Calculated properties

With DD-RSH-CAM, we obtain for Ti at a substitutional site (TiGe) in diamond-cubic Ge (Fd-3m, no. 227) an off-center displacement of Ti (charge state 0) of 0.23 angstrom and an off-center displacement of Ti (charge state -1) of 0.21 angstrom.